Simulation summary

We ran WC on HfWCSi [R3m] and found that its density of electronic states g(E) within roughly 0.2 eV on either side of the Fermi level is 0.307 states/eV per atom and its average v_F is 3.569 10⁵ m/s.
We ran DFT (LDA) on lead silicide (Pb2Si) [Imm2] (+1.5% axial strain along [100] at fixed cross-section) and found that its density of electronic states g(E) within roughly 0.2 eV on either side of the Fermi level is 0.212 states/eV per atom, its E_strain is 1.401 meV atom⁻¹ and its tension-positive uniaxial stress is 0.931 GPa.
We ran DFT (r2SCAN) on Pt2SiGe [Pmc21] and found that its density of electronic states g(E) within roughly 0.2 eV on either side of the Fermi level is 0.218 states/eV per atom.
We ran DFT-PBEsol on AgCuIn [I4mm] (-0.5% uniaxial strain along [001]) and found that its density of electronic states g(E) within roughly 0.2 eV on either side of the Fermi level is 0.252 states/eV per atom, its average v_F is 11.85 10⁵ m/s, its E_strain is 0.138 meV atom⁻¹ and its tension-positive uniaxial stress is -0.436 GPa.
When orthorhombic PdSn ((100)-plane biaxial strain: +2%) is calculated with DFT (r2SCAN), the density of electronic states g(E) within roughly 0.2 eV on either side of the Fermi level is 0.266 states/eV per atom and the half-trace of the in-plane stress tensor (compression negative) is 1.611 GPa.
We ran PW91 on an atomically thin sheet of SnSeTe and found that its density of electronic states g(E) within roughly 0.2 eV on either side of the Fermi level is 0.382 states/eV per atom.
We ran DFT (r2SCAN) on tantalum vanadium sulfide (TaVS5) [I4mm] (at a pressure of 4 GPa) and found that its density of electronic states g(E) within roughly 0.2 eV on either side of the Fermi level is 0.493 states/eV per atom.
When lead silicide (Pb3Si) [P3m1] is calculated with DFT-PBE, the density of electronic states g(E) within roughly 0.2 eV on either side of the Fermi level is 0.318 states/eV per atom.
We ran DFT (r2SCAN) on strontium copper oxide (Sr2CuO3) [Immm] and found that its density of electronic states g(E) within roughly 0.2 eV on either side of the Fermi level is 0.120 states/eV per atom.
We ran DFT-PBEsol on CsCl-type HfPt and found that its density of electronic states g(E) within roughly 0.2 eV on either side of the Fermi level is 0.788 states/eV per atom, its average v_F is 6.240 10⁵ m/s, its elastic stiffness constant C11 is 221.6 GPa and its elastic stiffness constant C44 is 50.70 GPa.
When SnSi3C2Ge2 [Pmm2] is calculated with GFN1-xTB (tight binding), the density of electronic states g(E) within roughly 0.2 eV on either side of the Fermi level is 0.200 states/eV per atom.
We ran DFT (LDA) on the Ni-Cu-Zn compound NiCu2Zn [P4/mmm] and found that its density of electronic states g(E) within roughly 0.2 eV on either side of the Fermi level is 0.266 states/eV per atom.